Formula & Symmetry & Theory & Superconducting temperature by anisotropic Eliashberg theory, with spin-orbit coupling [K] \\
\hline
AuSb2 & Pa-3 & anisotropic Eliashberg theory in PBEsol, with spin-orbit coupling & 0.4 \\
InTi$_2$N & P6$_3$/mmc & anisotropic Eliashberg theory in PBEsol, with spin-orbit coupling & 1.2 \\
Al$_4$Ta$_2$C$_5$ & R$\bar{3}$m & anisotropic Eliashberg theory in PBEsol, with spin-orbit coupling & 3.7 \\
C15 W$_2$Hf & Fd$\bar{3}$m & anisotropic Eliashberg theory in PBEsol, with spin-orbit coupling & 0.0 \\
In$_5$Pd$_6$Ba$_3$ & Immm & anisotropic Eliashberg theory in PBEsol, with spin-orbit coupling & 0.5 \\
Ag$_3$Pt & Pm$\bar{3}$m & anisotropic Eliashberg theory in PBEsol, with spin-orbit coupling & 0.0 \\